formula, system, theory, remark, "oxidation energy of the stoichiometric interface (relative to O₂ at 0 K, uncorrected) [eV per O added]"
(0001)-oriented wurtzite Al₀.₆₇Sc₀.₃₃N between short-circuited titanium-terminated TiN(111) electrodes, "8 cation planes thick, ordered alloy with zigzag chains of the rarer cation, rock-salt TiN strained to fit the film, single domain, with 1/3 O added for each outermost cation at its top interface, polarized toward the top interface", r²SCAN+rVV10, not checked against measurements; the electrode is strained by up to 5.6%; includes any change in the interface's reconstruction, -5.32
a shorted capacitor of polar (Pca21) Hf0.5Zr0.5O2 (001) between N-ended TiN(111) electrodes, "8 cation planes thick, ordered alloy, rock-salt TiN strained to fit the film, abrupt single-domain model, polarization counted from cubic fluorite, with 1 O added for each outermost cation at its top interface, polarized away from the top interface", r²SCAN+rVV10, not checked against measurements; an electrode reconstructed; an electrode reconstructed in the reference capacitor; includes any change in the interface's reconstruction, -2.69